Computed values

compound, space group, method, result
KNaCeSe₃, P2₁/m, r2SCAN+rVV10, "electrons per atom (filled shells, K 3p) 6.0; band centre from the valence band top (filled shells, K 3p) -12.87 eV; electrons per atom (filled shells, Ce 5d) 2.1; electrons per atom (filled shells, Ce 4f) 1.0; band centre from the valence band top (filled shells, Ce 4f) -0.66 eV; electrons per atom (filled shells, Se 4p) 4.7"
C₁₃H₆CrO₅, P1̄, r2SCAN+rVV10, "electrons per atom (filled shells, Cr 3d) 5.2; band centre from the valence band top (filled shells, Cr 3d) -1.31 eV; electrons per atom (filled shells, H 1s) 0.7; band centre from the valence band top (filled shells, H 1s) -6.36 eV; electrons per atom (filled shells, C 2p) 2.5; band centre from the valence band top (filled shells, C 2p) -5.60 eV"